Computed values

Q: What does r2SCAN+rVV10 give for a Cl atom (bonded to Zr) of intact adsorbed ZrCl4 on pristine (101) facet of anatase TiO₂ (coverage 0.86 per nm²)?
A: The internuclear distance of the chlorine-zirconium bond is 2.35 Å and the Δz above the uppermost heavy atom of the adsorbate-free surface is 3.7 Å.